Computed values

r2SCAN meta-GGA gives rhombohedral barium calcium copper germanide (BaCa2Cu2Ge2) (R-3m) a bulk modulus of 43 GPa.